crystal; symmetry; system; method; remark; result
elemental silicon; -; substitutional In paired with substitutional In, charge -1, spin 1/2, about D3d symmetry, nucleus: Si with 4 Si at 2.34 to 2.36 Å, 7.55 Å from the atom with the most spin, mean of 6 alike; r2SCAN on HSE06 geometries; -; atomic spin population (Voronoi partitioning) 0.008 electrons
carbon; Fd3̄m; substitutional Mg, charge -1, spin 1/2, about C3v symmetry, nucleus: C with 4 C at 1.49 to 1.56 Å and 1 Mg at 2.55 Å, 1.49 Å from the atom with the most spin, mean of 3 alike; r2SCAN on HSE06 geometries; -; atomic spin population (Voronoi partitioning) 0.000 electrons
monoclinic hafnium(IV) oxide; -; Hf-site vacancy paired with Si on the Hf site, charge -3, spin 1/2, about C1 symmetry, nucleus: Hf with 7 O at 2.04 to 2.27 Å, 4.28 Å from the atom with the most spin; r2SCAN on HSE06 geometries; -; atomic spin population (Voronoi partitioning) 0.001 electrons
4H-carborundum; -; F interstitial paired with a Si-site vacancy, 4H polytype, charge -2, spin 1/2, on the quasi-cubic site of Si, about Cs symmetry, nucleus: Si with 4 C at 1.82 to 1.90 Å, 1.82 Å from the atom with the most spin, mean of 2 alike; DFT-HSE06; -; "atomic spin population (Voronoi partitioning) 0.005 electrons; site-projected net spin of s character (PAW sphere) -0.004 electrons; p-orbital spin population in the atom's PAW sphere -0.009 electrons; atomic d spin population ρ_d (PAW sphere) 0.010 electrons"
aluminium nitride; -; C interstitial, charge +3, spin 1/2, about C3v symmetry, nucleus: Al with 4 N at 1.81 to 1.94 Å and 1 C at 2.24 Å, 2.24 Å from the atom with the most spin, mean of 3 alike; PBEsol on HSE06 geometries; "this charge is never the stable one; a lower, rearranged state exists"; atomic spin population (Voronoi partitioning) 0.008 electrons
monoclinic zirconium(IV) oxide; P2₁/c; H interstitial paired with F on the O site, charge +1, spin 1/2, on the O site with 3 Zr at a mean 2.09 Å, about C1 symmetry, nucleus: Zr with 7 O at 2.07 to 2.31 Å, 3.31 Å from the atom with the most spin; r2SCAN on HSE06 geometries; this charge is never the stable one; atomic spin population (Voronoi partitioning) 0.059 electrons
β-trisilicon tetranitride; P6₃/m; H interstitial paired with C on the Si site, charge 0, spin 1/2, about Cs symmetry, nucleus: Si with 4 N at 1.73 Å, 4.87 Å from the atom with the most spin, mean of 2 alike; PBEsol on HSE06 geometries; this charge is never the stable one; atomic spin population (Voronoi partitioning) 0.001 electrons
sinoite (disilicon dinitride oxide); -; Cu on the Si site, charge +1, spin 2, about C1 symmetry, nucleus: Si with 1 O at 1.61 Å and 3 N at 1.71 to 1.74 Å, 3.19 Å from the atom with the most spin; DFT-HSE06; -; "atomic spin population (Voronoi partitioning) -0.001 electrons; site-projected net spin of s character (PAW sphere) -0.004 electrons; p-orbital spin population in the atom's PAW sphere -0.008 electrons; atomic d spin population ρ_d (PAW sphere) 0.004 electrons"
zinc-blende SiGe; -; Fe interstitial, an ordered alloy, charge +1, spin 3/2, about C3v symmetry, nucleus: Fe with 4 Si at 2.45 to 2.50 Å and 6 Ge at 2.77 to 2.85 Å, part of the defect and with the most spin; r2SCAN on HSE06 geometries; -; atomic spin population (Voronoi partitioning) 2.638 electrons
indium gallium zinc oxide; P2/m; Zn on the Ga site, Ga and Zn ordered in rows, charge +1, spin 1, about Cs symmetry, nucleus: Ga with 5 O at 1.85 to 2.15 Å, 1.93 Å from the atom with the most spin, mean of 2 alike; DD-PBE0 on HSE06 geometries; -; atomic spin population (Voronoi partitioning) -0.010 electrons
hexagonal La2O3; P-3m1; vacancy of O next to a vacancy of O, charge -2, spin 1, on the O site with 6 La at a mean 2.73 Å and the O site with 4 La at a mean 2.39 Å, about Cs symmetry, nucleus: La with 7 O at 2.32 to 2.74 Å, 6.64 Å from the atom with the most spin, mean of 2 alike; DFT-HSE06; -; "atomic spin population (Voronoi partitioning) 0.005 electrons; atomic d spin population ρ_d (PAW sphere) 0.003 electrons; f-orbital spin population in the atom's PAW sphere 0.001 electrons"
bixbyite diindium trioxide; Ia3̄; O self-interstitial paired with Si on the In site, charge 0, spin 1/2, on the In site with 6 O at a mean 2.19 Å, about C1 symmetry, nucleus: Si with 4 O at 1.62 to 1.68 Å, part of the defect, 3.49 Å from the atom with the most spin; r2SCAN on HSE06 geometries; this charge is never the stable one; atomic spin population (Voronoi partitioning) 0.007 electrons
rutile (titanium(IV) oxide); -; O-site vacancy, charge +1, spin 1/2, about Cs symmetry, nucleus: Ti with 6 O at 1.99 to 2.05 Å, with the most spin; PBEsol on HSE06 geometries; "the defect's images may have set the spin's place; its structure isn't quite that of the measured centre"; atomic spin population (Voronoi partitioning) 0.401 electrons
wurtzite GaN; P63mc; interstitial Ni, charge +1, spin 1/2, about Cs symmetry, nucleus: Ga with 4 N at 1.90 to 2.04 Å and 1 Ni at 2.38 Å, 2.38 Å from the atom with the most spin; PBEsol on HSE06 geometries; -; atomic spin population (Voronoi partitioning) 0.002 electrons
zinc-blende GaAs; F-43m; As on Ga's site, charge +1, spin 1/2, about Td symmetry, nucleus: Ga with 4 As at 2.45 to 2.46 Å, 4.63 Å from the atom with the most spin, mean of 12 alike; PBEsol on HSE06 geometries; -; atomic spin population (Voronoi partitioning) 0.000 electrons
alpha-quartz silicon(IV) oxide; -; Fe interstitial, charge +1, spin 3/2, about C2 symmetry, nucleus: Si with 4 O at 1.59 to 1.65 Å, 2.73 Å from the atom with the most spin; r2SCAN on HSE06 geometries; -; atomic spin population (Voronoi partitioning) -0.001 electrons
indium monophosphide; -; P self-interstitial, charge 0, spin 1/2, about Cs symmetry, nucleus: P with 4 In at 2.52 to 2.56 Å, 4.16 Å from the atom with the most spin, mean of 2 alike; r2SCAN on HSE06 geometries; -; atomic spin population (Voronoi partitioning) 0.012 electrons